r2SCAN+D4 gives In4Al2NSbAs4 in Pm a calculated energy band gap of 0.00 eV.
r2SCAN+SOC gives trigonal Ta₂NbMoP₄ in P3m1 a calculated energy band gap of 0.00 eV.
DFT (PBEsol) gives hexagonal Sr₂Zn₂GeSn in P-6m2 an average volume per atom of 25.5 Å^3/atom.
hybrid DFT (HSE06) gives triclinic Mg₂Zn₃CdS₂Se₄ in P1 a calculated energy band gap of 2.85 eV.